Computed values

[r²SCAN+rVV10] unsupported r-HfO₂(111) film (R3, 5 cation layers), indexed on a 5.1 × 5.1 × 5.1 Å cell, with 2 H2O taken up on each face per 44 Å² cell, faces named by its polarization as cut (remark: not checked against measurements; the film left that phase as it relaxed, and what it became depends on the search): ⟨d(M–OH)⟩ for μ_2-OH on the P+ face = 2.12 Å, mean Bader charge of μ_2-OH on the face at the positive end of the polarization = -0.68 e
[r²SCAN+rVV10] free-standing (010) slab of monoclinic (P21/c) Hf₀.₅Zr₀.₅O₂ with 6 cation layers, Hf and Zr on alternating planes, each surface covered with 1 HF per 27 Å² cell (remark: not checked against measurements): mean metal–ligand bond length of surface OH species attached to 2 metal centres = 2.16 Å, mean QTAIM charge of surface OH with 2 nearest-neighbour cations = -0.68 e